Simulation summary

Compound	Symmetry	System	Method	Result
CoPO3F·3H2O	P-1	(101) surface, ending in O over FH, from the bulk band edges	HSE06	ionization energy 6.72 eV
SrMnF4(001) surface	I41/a	2 F termination above SrMn, from the bulk band edges	r2SCAN+U	electron affinity 2.38 eV
BaAgSn3	I4mm	(101) surface, ending in Ba over Sn and Sn	r2SCAN	work function 2.24 eV
Y3HfN4(110) surface	Cmmm	a half layer of Y termination above 2 N	r2SCAN	outer atoms move out from slab middle (Y) -0.17 Å